DFT results

cotunnite (PbCl2) [Pnma], +2.25% biaxial strain in the (010) plane | PBEsol | calculated band gap: 3.73 eV; vs measured: unstrained PbCl2 (orthorhombic, Pnma): band gap 4.88 eV (298 K)